formula; space group; case; functional; remark; result
SnGe; P-3m1, No. 164; neutral B interstitial defect, Ge-rich environment, 36 atoms per supercell; PET-OMat-S (machine-learned potential); -; defect formation enthalpy ΔH_f 1.06 eV
WC; -; (11-20) film, about 9 Å thick; r2SCAN; -; density of electronic states g(E) within roughly 0.2 eV on either side of the Fermi level 0.429 states/eV per atom
(0001) C40 NbSi2 surface; P6222, No. 180; d_slab = 6.6 Å; PBEsol; -; density of electronic states g(E) within roughly 0.2 eV on either side of the Fermi level 0.886 states/eV per atom
HfTiSi2; P21/m, No. 11; W incorporated on the Hf sublattice, 25% W doping; PBEsol; -; density of electronic states g(E) within roughly 0.4 eV on either side of the Fermi level 0.428 states/eV per atom
Cs2FI; R-3m; (11-20) surface, 7.2 Å film; PBE; -; "average nearest-neighbor distance ⟨d_NN⟩ 3.147 Å; slab thickness between the outermost nuclei 5.870 Å; min. internuclear distance 2.830 Å"
(11-20) LiBC surface; P63/mmc, No. 194; d_slab = 4.1 Å; PBE0@PBE; -; calculated bandgap 1.59 eV
In4Se3S; Cm, No. 8; two-dimensional crystal, 1-layer-thick film; HSE06@PBE; doubtful; ionization potential 6.43 eV
Pb2TeO5; C2/c, No. 15; -; LAK; -; "calculated maximum gap around the Fermi energy 2.808 eV; calculated energy gap between occupied and unoccupied states 2.808 eV"
TaNbCN; R3m; neutral C vacancy, 28-atom cell; vdW-DF; -; density of electronic states g(E) within roughly 0.4 eV on either side of the Fermi level 0.340 states/eV per atom
(010) NbVP2 surface; Imm2, No. 44; d_slab = 4.9 Å; PBE; -; work function Φ 4.58 eV
(100) WCrSi4 surface; C2/m, No. 12; d_slab = 7.7 Å; PBE; doubtful; density of electronic states g(E) within roughly 0.2 eV on either side of the Fermi level 0.623 states/eV per atom
MnSiSb2; P3m1; -; PBEsol; -; volume 26.5 Å³ per atom